First-principles data

r²SCAN+rVV10 gives Y4BiS2 (yttrium bismuth sulfide) (Cmcm) a colour CIELAB (L*) of 70, a colour CIELAB (a*) of 3, a colour CIELAB (b*) of 10 and a colour CIELAB (C*) of 10.
r2SCAN predicts that Cr2B (I4/mcm) has a colour CIELAB (L*) of 81, a colour CIELAB (a*) of 3, a colour CIELAB (b*) of 1 and a colour CIELAB (C*) of 3.
r2SCAN predicts that RuPd3In4 (P4/mmm) has a colour CIELAB (L*) of 75, a colour CIELAB (a*) of 6, a colour CIELAB (b*) of 9 and a colour CIELAB (C*) of 11.
r2SCAN predicts that PdPtGe2 (palladium platinum germanide) (P2_1/m) has a colour CIELAB (L*) of 78, a colour CIELAB (a*) of -3, a colour CIELAB (b*) of 2 and a colour CIELAB (C*) of 4.
r2SCAN gives LaAu2InSn (P4/nmm) a colour CIELAB (L*) of 77, a colour CIELAB (a*) of 2, a colour CIELAB (b*) of 1 and a colour CIELAB (C*) of 2.
r2SCAN gives Li4Au2InAl (P-4m2) a colour CIELAB (L*) of 94, a colour CIELAB (a*) of -4, a colour CIELAB (b*) of 15 and a colour CIELAB (C*) of 16.
r2SCAN predicts that the Cu-In-Al compound Cu15InAl4 (P4/mmm) has a colour CIELAB (L*) of 76, a colour CIELAB (a*) of 19, a colour CIELAB (b*) of -3 and a colour CIELAB (C*) of 19.
r2SCAN gives Mg8AuZn2 (Immm) a colour CIELAB (L*) of 91, a colour CIELAB (a*) of 0.00, a colour CIELAB (b*) of 0.00 and a colour CIELAB (C*) of 1.
r2SCAN predicts that the La-Pt-Ga compound La4PtGa3 (Pmm2) has a colour CIELAB (L*) of 79, a colour CIELAB (a*) of 0.00, a colour CIELAB (b*) of 4 and a colour CIELAB (C*) of 4.
r2SCAN gives Ni3Cu2Ge (nickel copper germanide) (Cmmm) a colour CIELAB (L*) of 83, a colour CIELAB (a*) of -1, a colour CIELAB (b*) of 8 and a colour CIELAB (C*) of 8.
r2SCAN gives the Pu-In compound PuIn3 (Pm-3m) a colour CIELAB (L*) of 86, a colour CIELAB (a*) of 0.00, a colour CIELAB (b*) of 3 and a colour CIELAB (C*) of 3.
r2SCAN predicts that the Ca-Pt-Zn compound Ca2Pt3Zn (R-3m) has a colour CIELAB (L*) of 77, a colour CIELAB (a*) of 3, a colour CIELAB (b*) of 1 and a colour CIELAB (C*) of 3.